Compound  Symmetry  Functional  Mean atomic volume [Å³ per atom]
Y2CI2  P-3m1  rev-vdW-DF2  27